First-principles data

CaPtPdAl2 (P4/nmm), neutral Al vacancy (5-fold site), 30-atom cell, from the pure elements by DFT (PBEsol) => formation enthalpy 1.88 eV